Calculated properties

Within MACE-MPA-0 (machine-learned potential), InAl₃S₆ in No. 146 is found to have a formation energy of -0.87 eV per atom.
Au₂RhSc in No. 123 was studied in DFT-LDA, where its formation energy equals -0.74 eV per atom.
Ir₂Si in No. 225 was studied in SCAN, where its formation energy equals -0.54 eV per atom.
Ca3PN3 in P4/mmm was studied in MS0, where its formation energy equals -0.70 eV per atom.
Within MS2, V₃WN₄ in No. 25 (remark: doubtful: it includes the strain energy of another functional's geometry) is found to have a formation energy of -1.06 eV per atom.
Within HSE06 hybrid DFT, CuPt-ordered GaAlAs2 in R3m (remark: doubtful: it includes the strain energy of another functional's geometry) is found to have a formation energy of -0.55 eV per atom.
Within SCAN, BiAuSr in No. 194 is found to have a formation energy of -0.93 eV per atom.
GaIn₃N₄ in No. 121 was studied in PET-OMat-S (machine-learned potential), where its formation energy equals -0.08 eV per atom.
Within optB86b-vdW, GaLaCaSi in No. 38 is found to have a formation energy of -0.65 eV per atom.
TiSi₄C₅ in No. 82 was studied in PET-OMAD-S (machine-learned potential), where its formation energy equals -0.15 eV per atom.
BeMn₃Ta₂ in No. 166 was studied in MACE-MPA-0 (machine-learned potential), where its formation energy equals -0.26 eV per atom.
Within DFT-LDA, RhPdCa₂ in No. 225 is found to have a formation energy of -0.47 eV per atom.
InIrS in No. 31 was studied in r2SCAN meta-GGA, where its formation energy equals -0.41 eV per atom.
InZnLaSc in No. 216 was studied in HSE06 hybrid DFT, where its formation energy equals -0.43 eV per atom.
Within DFT (PBEsol), NaCaScF6 in P3 is found to have a formation energy of -3.67 eV per atom.
Experimentally, NbO2 (I41/a) has a formation enthalpy of -796.2 kJ/mol, or -2.751 eV/atom (298 K). NbO₂ in No. 194 was studied in r²SCAN+rVV10 (remark: doubtful: it includes the strain energy of another functional's geometry), where its formation energy equals -2.51 eV per atom.
Within rVV10, Pt₂TiS₆ in No. 12 is found to have a formation energy of -0.74 eV per atom.
AgCu3Ga2 in P3m1 was studied in r2SCAN meta-GGA, where its formation energy equals 0.06 eV per atom.
Within DFT (PBEsol), ScYB₄ in No. 191 is found to have a formation energy of -0.75 eV per atom.
Within HSE06 hybrid DFT, CdKRbTe₂ in No. 119 is found to have a formation energy of -0.77 eV per atom.
Within DFT (PBEsol), K₂SCl₄IBr in No. 79 is found to have a formation energy of -1.00 eV per atom.
Within PET-OMAD-S (machine-learned potential), CuHf in No. 51 (remark: doubtful) is found to have a formation energy of -0.11 eV per atom.
Pb₃Cl₃I₂Br in No. 146 was studied in r²SCAN+rVV10, where its formation energy equals -1.22 eV per atom.
Within optB86b-vdW, AuYLaGe in No. 38 is found to have a formation energy of -0.87 eV per atom.